DFT results

When N on O's site in amorphous Ga2O3 (charge +1, as N bonded to an O, with O bonded to Ga at 1.90 Å, Ga at 1.91 Å, and N bonded to Ga at 1.84 Å, Ga at 1.93 Å) is calculated with DFT-r2SCAN (remark: a learned potential made the glass), the bond length d(O-N) is 1.494 Å, the highest harmonic wavenumber of the defect with the host atoms frozen is 864 cm^-1, the Bader partial charge on that oxygen is -0.94 e and the Bader partial charge on that nitrogen is -0.86 e. We ran DFT-r2SCAN on nitrogen substituting for oxygen in amorphous indium zinc oxide with In:Zn = 1:3 (charge +1, as N bonded to an O, with O bonded to In at 2.08 Å, Zn at 2.37 Å, and N bonded to Zn at 1.97 Å, Zn at 1.99 Å, Zn at 2.02 Å, In at 2.63 Å) (remark: a learned potential made the glass) and found that its bond length d(O-N) is 1.554 Å, its highest harmonic wavenumber of the defect with the host atoms frozen is 715 cm^-1, its Bader partial charge on that oxygen is -0.87 e and its Bader partial charge on that nitrogen is -0.91 e. When nitrogen substituting for oxygen in amorphous InGaZnO₄ (charge +1, as N bonded to an O, with O bonded to Zn at 2.00 Å, In at 2.22 Å, and N bonded to Ga at 1.91 Å, Zn at 1.97 Å, In at 2.43 Å) is calculated with DFT-r2SCAN (remark: a learned potential made the glass), the bond length d(O-N) is 1.557 Å, the highest harmonic wavenumber of the defect with the host atoms frozen is 690 cm^-1, the Bader partial charge on that oxygen is -0.89 e and the Bader partial charge on that nitrogen is -0.89 e. We ran DFT-r2SCAN on nitrogen substituting for oxygen in amorphous gallium zinc oxide with Ga:Zn = 5:1 (charge +1, as N bonded to an O, with O bonded to Ga at 2.04 Å, Zn at 2.27 Å, and N bonded to Ga at 1.89 Å, Ga at 1.94 Å, Ga at 2.04 Å) (remark: a learned potential made the glass) and found that its bond length d(O-N) is 1.484 Å, its highest harmonic wavenumber of the defect with the host atoms frozen is 834 cm^-1, its Bader partial charge on that oxygen is -0.83 e and its Bader partial charge on that nitrogen is -0.95 e. We ran DFT-r2SCAN on nitrogen substituting for oxygen in amorphous gallium zinc oxide with Ga:Zn = 1:5 (charge +1, as N bonded to an O, with O bonded to Zn at 1.99 Å, Zn at 2.14 Å, Zn at 2.22 Å, and N bonded to Zn at 1.91 Å, Ga at 2.00 Å, Zn at 2.02 Å) (remark: a learned potential made the glass) and found that its bond length d(O-N) is 1.511 Å, its highest harmonic wavenumber of the defect with the host atoms frozen is 777 cm^-1, its Bader partial charge on that oxygen is -0.88 e and its Bader partial charge on that nitrogen is -0.86 e. When nitrogen substituting for oxygen in amorphous indium zinc oxide with In:Zn = 1:2 (charge +1, as N bonded to an O, with O bonded to Zn at 2.04 Å, In at 2.37 Å, In at 2.56 Å, In at 2.59 Å, and N bonded to Zn at 1.99 Å, In at 2.06 Å, In at 2.12 Å) is calculated with DFT-r2SCAN (remark: a learned potential made the glass), the bond length d(O-N) is 1.539 Å, the highest harmonic wavenumber of the defect with the host atoms frozen is 737 cm^-1, the Bader partial charge on that oxygen is -0.89 e and the Bader partial charge on that nitrogen is -0.88 e. We ran DFT-r2SCAN on nitrogen substituting for oxygen in amorphous indium zinc oxide with In:Zn = 1:1 (charge +1, as N bonded to an O, with O bonded to In at 2.12 Å, In at 2.26 Å, and N bonded to Zn at 1.96 Å, In at 2.14 Å, Zn at 2.15 Å) (remark: a learned potential made the glass) and found that its bond length d(O-N) is 1.513 Å, its highest harmonic wavenumber of the defect with the host atoms frozen is 743 cm^-1, its Bader partial charge on that oxygen is -0.89 e and its Bader partial charge on that nitrogen is -0.80 e. When N occupying the oxygen site in amorphous 4:1:1 In-Ga-Zn oxide (charge +1, as N bonded to an O, with O bonded to In at 2.05 Å, Ga at 2.07 Å, In at 2.41 Å, and N bonded to Zn at 2.00 Å, In at 2.17 Å, In at 2.20 Å) is calculated with DFT-r2SCAN (remark: a learned potential made the glass), the bond length d(O-N) is 1.546 Å, the highest harmonic wavenumber of the defect with the host atoms frozen is 759 cm^-1, the Bader partial charge on that oxygen is -0.94 e and the Bader partial charge on that nitrogen is -0.86 e.